Calculated properties

crystal; symmetry; system; functional; result
wurtzite ZnTe; -; +2.4% shear strain between [11-20] and [0001]; r2SCAN; "mean distance to the nearest neighbour 2.640 Å; shortest distance from Zn to its first shell of neighbours 2.640 Å; longest distance from Zn to its first shell of neighbours 2.653 Å"
orthorhombic Au2 Mo1 Ta1; Cmmm, no. 65; on the lattice of TaMoIr2; PBEsol; "mean distance to the nearest neighbour 2.765 Å; mean distance from the Au site to its 12 nearest neighbours 2.773 Å"
alpha′-Ag3In; Pm-3m; +5.4% shear strain between [110] and [001]; r2SCAN; "mean distance to the nearest neighbour 2.905 Å; shortest distance from Ag to its first shell of neighbours 2.905 Å; longest distance from Ag to its first shell of neighbours 3.018 Å"
tetragonal Ca1 La2 Mg1; P4mm, no. 99; on the lattice of CaLa2Zn; r2SCAN; "mean distance to the nearest neighbour 3.398 Å; mean distance from the Mg site to its 8 nearest neighbours 3.367 Å"